DFT results

cesium tetrabromopalladate(II) (No. 123), compare: mixture by BEEF-vdW against the same mixture → BEEF-vdW decomposition energy ΔEd (compound minus competing-phase mixture) -49 meV/atom
Li6MgF8 (Fm-3m), compare: mixture by BEEF-vdW against the same mixture → BEEF-vdW decomposition energy ΔEd (compound minus competing-phase mixture) 35 meV/atom
Ba1 Fe1 N1 O1 (No. 63), compare: mixture by BEEF-vdW against the same mixture → BEEF-vdW decomposition energy ΔEd (compound minus competing-phase mixture) 100 meV/atom
Ni2 Sc2 Sn1 (No. 127), compare: mixture by BEEF-vdW against the same mixture → BEEF-vdW decomposition energy ΔEd (compound minus competing-phase mixture) -35 meV/atom
Li8Sb2O8(O2) (P-1), compare: mixture by BEEF-vdW against the same mixture → BEEF-vdW decomposition energy ΔEd (compound minus competing-phase mixture) 34 meV/atom
Mn3As2 (Ibam), compare: mixture by BEEF-vdW against the same mixture → BEEF-vdW decomposition energy ΔEd (compound minus competing-phase mixture) 55 meV/atom
Ag1 F6 Tl1 (No. 2), compare: mixture by BEEF-vdW against the same mixture (remark: relaxed again to a volume 13% larger than its try's) → BEEF-vdW decomposition energy ΔEd (compound minus competing-phase mixture) -9 meV/atom
Nb2CuC (P63/mmc), compare: mixture by BEEF-vdW against the same mixture → BEEF-vdW decomposition energy ΔEd (compound minus competing-phase mixture) 165 meV/atom